Simulation summary

According to MACE-MPA-0 (machine-learned potential), ordered Rb0.5K2Li0.5As [R-3m] has a ΔHf of -0.36 eV/atom.
According to PET-OMat-S (machine-learned potential), Sc5Co4Sn [P4/mmm] has a G_VRH of 45.11 GPa, a VRH-averaged elastic modulus E of 116.8 GPa, a C11 of 172.4 GPa, a C12 of 48.73 GPa, a C13 of 64.22 GPa and a C33 of 152.4 GPa.
According to DFT (PBEsol), Mg2Gd3Cd [Cmmm] has a net spin moment of 3.79 μB per atom.
At the DFT (r2SCAN) level, SrCu2F6 [C2/m] shows an average distance from the Cu site to its 6 nearest neighbors of 2.079 angstrom.
According to mBEEF, NiHf [R-3m] has a volume per atom of 16.5 Å3/atom.
At the DFT (r2SCAN) level, Ca3IrO6 [Fm-3m] (remark: doubtful: the run may have ended in a false, metastable or unconverged electronic or spin state) shows an average DOS within approximately ±0.2 eV of the Fermi level of 0.691 states/eV per atom and a largest local spin magnetic moment μ_spin of 0.001 μ_B.
At the DFT (PBEsol) level, Ba6MgLi [I4/mmm] shows an average DOS within approximately ±0.2 eV of the Fermi level of 1.544 states/eV per atom, a G_VRH of 7.57 GPa, a VRH-averaged elastic modulus E of 18.18 GPa, a C11 of 19.02 GPa, a C12 of 4.98 GPa and a C13 of 6.96 GPa.
According to DFT (LDA), Ca3Nb2O8 [R-3m] (remark: doubtful: it includes the strain energy of another functional's geometry) has a ΔHf of -3.11 eV/atom.
At the DFT (PBEsol) level, MgCdZn4P4 [C2/m] shows a ΔHf of -0.23 eV/atom.
According to SOGGA, Pb2ZnSnTe4 [P4/mmm] (at a pressure of 0.5 GPa) has a theoretical Eg of 0.00 eV.
At the r²SCAN+SOC level, UNiP2 [P4/nmm] shows a net spin moment of 0.32 μB per atom.
At the DFT (PBEsol) level, Cs2BiF6 [Fm-3m] shows a K0 of 13 GPa.